Calculated properties

MoCp(CO)3 adsorbed on Mo(110)
functional: rev-vdW-DF2
minimum Mo(ads)-Mo(surf) bond distance: 2.82 Å
nearest-neighbour C_ads–Mo_surf distance: 2.18 Å
nearest-neighbour O_ads–Mo_surf distance: 2.10 Å
max. Mo-C bond length (adsorbate): 2.35 Å
r(C–C) within the adsorbate: 1.43 Å
max. C-O bond length (adsorbate): 1.37 Å